[MS1] Cs2AsPS6 (space group No. 44): volume = 34.5 Å^3/atom
[PET-MAD-S 1.6 (machine-learned potential)] intermetallic Ir7Rh2 (space group No. 162): volume = 14.2 Å^3/atom
[r²SCAN] scandium palladium oxide (Sc3PdO) (space group No. 63), point defect V_Sc^{0} (14-fold site), 30 atoms per supercell: maximum atomic displacement in the host lattice = 0.191 Å
[GGA-PBEsol] intermetallic BaMnAlIn2 (space group No. 123): near-Fermi-level density of states (DOS, window half-width ≈ 0.4 eV) = 0.524 states/eV per atom, G_VRH = 38.01 GPa, Hill Young's modulus E_H = 95.67 GPa, ν (Hill average) = 0.258, polycrystalline longitudinal sound velocity = 4.347 km/s, polycrystalline shear wave velocity = 2.481 km/s
[HSE] intermetallic Mo2Ir3Rh3 (space group No. 187), point defect Cu_Ir, 1 out of 9 (remark: doubtful: it includes the strain energy of another functional's geometry): substitution energy E_sub = 1.17 eV
[r²SCAN] WRuNiSi3 (space group R3m): volume = 14.7 Å^3/atom
[SevenNet-l3i5 (machine-learned potential)] intermetallic TaNbW4Mo2 (space group No. 115): E_f = -0.13 eV per atom
[DFT-LDA] intermetallic MnFe4 (space group No. 139): near-Fermi-level density of states (DOS, window half-width ≈ 0.2 eV) = 1.173 states/eV per atom, spin polarization near E_F = 39.26 %, highest spin magnetic moment among all atomic sites = 2.132 Bohr magnetons